Simulation summary

LaScO3 in Imma by r²SCAN -> mass density 5.79 g cm⁻³, E_hull (compound itself excluded from the hull) 16 meV per atom, cohesive energy 7.11 eV atom⁻¹; vs observed: LaScO3 (perovskite, Pnma): density 5.786 g/cm³ (from unit-cell volume)
rubidium gold aluminum telluride RbAuAl2Te4 in I41/acd by r²SCAN -> mass density 4.93 g cm⁻³, E_hull (compound itself excluded from the hull) 97 meV per atom, cohesive energy 3.15 eV atom⁻¹